DFT results

Q: What does r2SCAN give for tetragonal La$_{4}$Bi$_{2}$O in I4/mmm?
A: The width of the hyperbolic range of photon energy is 0.00 eV, the chroma C* is 2, the lightness L* is 66, the redness a* is 1, the yellowness b* is 2 and the least plasma energy over polarisations is 1.87 eV.

Q: What does r2SCAN give for hexagonal ScRuGe in P-62m?
A: The width of the hyperbolic range of photon energy is 0.26 eV, the chroma C* is 5, the lightness L* is 75, the redness a* is 5, the yellowness b* is -1 and the least plasma energy over polarisations is 0.66 eV.

Q: What does r2SCAN give for tetragonal Zr$_{3}$Ge in P4$_{2}$/n?
A: The width of the hyperbolic range of photon energy is 0.00 eV, the chroma C* is 5, the lightness L* is 77, the redness a* is 1, the yellowness b* is 5 and the least plasma energy over polarisations is 1.38 eV.

Task: estimate the r2SCAN result for monoclinic Zr$_{2}$Te$_{3}$ in C2/m.
Answer: width of the hyperbolic range of photon energy 0.00 eV, chroma C* 7, lightness L* 62, redness a* 7, yellowness b* 2 and least plasma energy over polarisations 2.59 eV

Q: What does r2SCAN give for AlNb3N4 in Pm-3m?
A: The width of the hyperbolic range of photon energy is 0.00 eV, the chroma C* is 12, the lightness L* is 96, the redness a* is -3, the yellowness b* is 11 and the least plasma energy over polarisations is 8.26 eV.

Q: What does r2SCAN give for tetragonal Sc$_{3}$VO in P4/mmm?
A: The width of the hyperbolic range of photon energy is 0.00 eV, the chroma C* is 2, the lightness L* is 74, the redness a* is 2, the yellowness b* is 2 and the least plasma energy over polarisations is 1.32 eV.

Task: estimate the r2SCAN result for hexagonal TiVGeC in P6$_{3}$mc.
Answer: width of the hyperbolic range of photon energy 0.00 eV, chroma C* 3, lightness L* 75, redness a* -1, yellowness b* 2 and least plasma energy over polarisations 3.74 eV

Task: estimate the r2SCAN result for Ti3SnC2 MAX phase in P63/mmc.
Answer: width of the hyperbolic range of photon energy 0.00 eV, chroma C* 2, lightness L* 74.7, redness a* -1, yellowness b* 1 and least plasma energy over polarisations 3.46 eV